First-principles data

Q: What does HISS give for monoclinic Cd3Mg3O8Zn2 [#12]?
A: The computed maximum bandgap in the neighbourhood of the Fermi energy is 3.702 eV and the computed HOMO-LUMO gap is 3.702 eV.

Task: estimate the DFT-PBEsol result for a Zn substitutional on Au (4-fold site) in tetragonal AuH3K [#139] (1 in 8) (remark: doubtful).
Answer: net spin magnetisation per cell 0.104 μB and maximum local spin moment 0.015 μB

Q: What does DFT-r2SCAN give for Se substituting for Br in Cs2NiBrCl5 [I4mm] (1 in 4) (remark: doubtful: the moment doesn't fit the electron count, so bands are partly filled on this k-mesh)?
A: The net spin magnetisation per cell is 1.712 μB and the maximum local spin moment is 0.761 μB.

Q: What does DFT-r2SCAN give for a (010) film of Al2GaRhSc3Sn2 (about 12 Å thick ({10-10} on the underlying hexagonal axes), with Hf for the outermost Sc)?
A: The electronic density of states near the Fermi level (within about 0.2 eV) is 0.250 states/eV per atom.

Task: estimate the DFT-PBEsol result for a neutral Y-site vacancy in tetragonal BiLaY [#129] (24-atom cell).
Answer: electronic density of states near the Fermi level (within about 0.4 eV) 1.151 states/eV per atom

Q: What does r²SCAN+rVV10 give for monoclinic CaSe3Sn2 (010) [#12] (19.0 Å film)?
A: The surface energy per unit area is 0.6 J/m^2.

Q: What does DFT-PBEsol give for rhombohedral B2HgO6Sn [#148]?
A: The total (electronic + ionic) dielectric constant is 12.

Q: What does HISS give for double perovskite IrLa2MgO6 (010) (5.6 Å film) (remark: doubtful: this k-mesh is coarse for a metal)?
A: The electron affinity χ is 3.4 eV.